Computed values

SCAN run on SbVSe4 (P-6m2, no. 187), spins antiparallel between neighbouring (10-10) planes finished: near-Fermi-level density of states (DOS, window half-width ≈ 0.4 eV) = 0.504 states/eV per atom, maximum site-projected spin moment = 0.871 Bohr magnetons
PET-OMAD-S (machine-learned potential) run on YGaAl6N8 (Pm, no. 6) finished: mean atomic volume = 11.4 Å^3/atom
SevenNet-l3i5 (machine-learned potential) run on Y2Sc5GaN8 (P4/mmm), +1% biaxial strain in the (001) plane (remark: without LO-TO splitting) finished: highest phonon wavenumber at q = 0 (without LO–TO splitting) = 647 cm-1
DFT-PBE run on PtSe2, sheet finished: mean nearest-neighbor separation = 2.528 Å, vertical height h between the lowest and highest atoms = 2.617 Å, length of lattice vector a = 3.747 Å, average distance from the Pt site to its 6 nearest neighbors = 2.528 Å
rev-vdW-DF2 run on NiWO4 (Cmmm, no. 65), nonmagnetic calculation finished: total energy minus that of the run with ferromagnetic starting moments = 184.6 meV per Ni atom
HSE06@PBE run on Y4Ga3BN8 (Pm, no. 6) finished: theoretical Eg^dir = 1.502 eV
WC run on GeSi3O8 (C2, no. 5), (001) biaxial strain, ε = -0.8% finished: electron effective mass = 0.62 m0
DFT-PBE run on Ta3NbO10 (Pmm2, no. 25), +3% uniaxial strain parallel to [001] finished: mean atomic volume = 12.9 Å^3/atom